DFT results

PBEsol+DMFT run on hexagonal NiSe (space group P63/mmc) finished: largest lasting magnetic moment of any d shell in the paramagnetic regime = 0.153 μ_B, maximum instantaneous local moment of a d shell = 1.048 μ_B, quasiparticle mass enhancement = 1.468
PBEsol+DMFT run on monoclinic LaY2Co4Pb2 (space group C2/m) finished: largest lasting magnetic moment of any d shell in the paramagnetic regime = 0.535 μ_B, maximum instantaneous local moment of a d shell = 1.505 μ_B, quasiparticle mass enhancement = 1.717
PBEsol+DMFT run on tetragonal Zr2IrCo (space group P4/mmm) finished: largest lasting magnetic moment of any d shell in the paramagnetic regime = 0.860 μ_B, maximum instantaneous local moment of a d shell = 1.586 μ_B, quasiparticle mass enhancement = 2.124
PBEsol+DMFT run on AgAuNiSn (space group P3m1), at 2.5 GPa finished: largest lasting magnetic moment of any d shell in the paramagnetic regime = 0.049 μ_B, maximum instantaneous local moment of a d shell = 0.943 μ_B, quasiparticle mass enhancement = 1.212
PBEsol+DMFT run on Fe2PtNi3 (space group P4/mmm), -1.6% biaxial strain in the (001) plane finished: largest lasting magnetic moment of any d shell in the paramagnetic regime = 2.266 μ_B, maximum instantaneous local moment of a d shell = 2.614 μ_B
PBEsol+DMFT run on tetragonal SrMnPb (space group P4/nmm) (remark: not the ground state) finished: largest lasting magnetic moment of any d shell in the paramagnetic regime = 3.745 μ_B, maximum instantaneous local moment of a d shell = 3.835 μ_B
PBEsol+DMFT run on hexagonal niobium monosulfide (NbS) (space group P-6m2), (0001) plane strained biaxially by +1.5% finished: largest lasting magnetic moment of any d shell in the paramagnetic regime = 0.111 μ_B, maximum instantaneous local moment of a d shell = 1.721 μ_B, quasiparticle mass enhancement = 1.122
PBEsol+DMFT run on Sr2NiO3Cl (space group P4/nmm) finished: largest lasting magnetic moment of any d shell in the paramagnetic regime = 0.931 μ_B, maximum instantaneous local moment of a d shell = 1.450 μ_B, quasiparticle mass enhancement = 2.867
PBEsol+DMFT run on tetragonal Ta4Nb3W (space group P4/mmm) finished: largest lasting magnetic moment of any d shell in the paramagnetic regime = 0.132 μ_B, maximum instantaneous local moment of a d shell = 1.737 μ_B, quasiparticle mass enhancement = 1.048
PBEsol+DMFT run on TlNiGaF6 (space group P312) finished: largest lasting magnetic moment of any d shell in the paramagnetic regime = 1.932 μ_B, maximum instantaneous local moment of a d shell = 1.949 μ_B
PBEsol+DMFT run on orthorhombic Co3PtCu2 (space group Amm2) finished: largest lasting magnetic moment of any d shell in the paramagnetic regime = 1.304 μ_B, maximum instantaneous local moment of a d shell = 1.756 μ_B, quasiparticle mass enhancement = 3.462
PBEsol+DMFT run on MnB4 (space group Pnnm), -0.75% uniaxial strain along [001] finished: largest lasting magnetic moment of any d shell in the paramagnetic regime = 0.423 μ_B, maximum instantaneous local moment of a d shell = 1.787 μ_B, quasiparticle mass enhancement = 1.773
PBEsol+DMFT run on orthorhombic Cd2FeHgTe4 (space group Pmm2), uniaxial ε_[010] = +2.25%, ε_⊥ = 0 finished: largest lasting magnetic moment of any d shell in the paramagnetic regime = 3.875 μ_B, maximum instantaneous local moment of a d shell = 3.898 μ_B
PBEsol+DMFT run on Ta4NbW5 (space group P4/mmm) finished: largest lasting magnetic moment of any d shell in the paramagnetic regime = 0.000 μ_B, maximum instantaneous local moment of a d shell = 1.702 μ_B, quasiparticle mass enhancement = 1.006
PBEsol+DMFT run on hexagonal WMo2Se6 (space group P-6m2), (0001) plane strained biaxially by -1.5% finished: largest lasting magnetic moment of any d shell in the paramagnetic regime = 0.057 μ_B, maximum instantaneous local moment of a d shell = 1.744 μ_B
PBEsol+DMFT run on tetragonal Ti8CoPd3 (space group P4/mmm), (110) plane strained biaxially by +2% finished: largest lasting magnetic moment of any d shell in the paramagnetic regime = 0.356 μ_B, maximum instantaneous local moment of a d shell = 1.667 μ_B, quasiparticle mass enhancement = 1.269
PBEsol+DMFT run on FeV2S6 (space group C2/m), +2% uniaxial strain along [010] finished: largest lasting magnetic moment of any d shell in the paramagnetic regime = 0.203 μ_B, maximum instantaneous local moment of a d shell = 1.761 μ_B, quasiparticle mass enhancement = 1.197
PBEsol+DMFT run on RuAg2Cu3 (space group P3m1), -1.2% biaxial strain in the (0001) plane finished: largest lasting magnetic moment of any d shell in the paramagnetic regime = 0.409 μ_B, maximum instantaneous local moment of a d shell = 1.574 μ_B, quasiparticle mass enhancement = 1.302
PBEsol+DMFT run on AuNi4In (space group P-6m2) finished: largest lasting magnetic moment of any d shell in the paramagnetic regime = 0.258 μ_B, maximum instantaneous local moment of a d shell = 1.014 μ_B, quasiparticle mass enhancement = 1.915
PBEsol+DMFT run on tetragonal C12H36Br2P4Tc (space group I-42m), under 3 GPa finished: largest lasting magnetic moment of any d shell in the paramagnetic regime = 0.913 μ_B, maximum instantaneous local moment of a d shell = 1.590 μ_B
PBEsol+DMFT run on orthorhombic FeCo4Pt6Zn (space group Pmm2) finished: largest lasting magnetic moment of any d shell in the paramagnetic regime = 2.560 μ_B, maximum instantaneous local moment of a d shell = 2.797 μ_B
PBEsol+DMFT run on trigonal Mo2VSnSe8 (space group P3m1) finished: largest lasting magnetic moment of any d shell in the paramagnetic regime = 0.868 μ_B, maximum instantaneous local moment of a d shell = 2.014 μ_B, quasiparticle mass enhancement = 1.618
PBEsol+DMFT run on tetragonal Fe2AgGa3 (space group P4/mmm), at the lattice parameters of Fe2AgAl3 finished: largest lasting magnetic moment of any d shell in the paramagnetic regime = 0.518 μ_B, maximum instantaneous local moment of a d shell = 1.765 μ_B, quasiparticle mass enhancement = 1.642
PBEsol+DMFT run on trigonal Cr6N (space group P-31m) finished: largest lasting magnetic moment of any d shell in the paramagnetic regime = 0.373 μ_B, maximum instantaneous local moment of a d shell = 2.067 μ_B, quasiparticle mass enhancement = 1.452